DFT results

With r2SCAN ΔSCF on r2SCAN+rVV10 geometries, we obtain for a surface Hf atom (bonded to 5 O, and to O of the adsorbate; 0.9 Å below the adsorbate-free surface's top heavy atom) beside intact adsorbed hexafluoroacetylacetone (enol) on pristine (001) facet of m-HfO<sub>2</sub> (surface coverage 0.95 nm⁻²) (remark: its lab check passed, but had no case like this; the surface is metastable, as it has a lower form; its calibration, in a metal, may not carry over; at best metastable, as a reacted form is lower; a bond of the surface opens; less sure for a transition metal in a compound) a Hf 4f7/2 BE (vs. E<sub>vac</sub> of the adsorbate-free surface, one-point calibration to experiment) of 22.25 eV.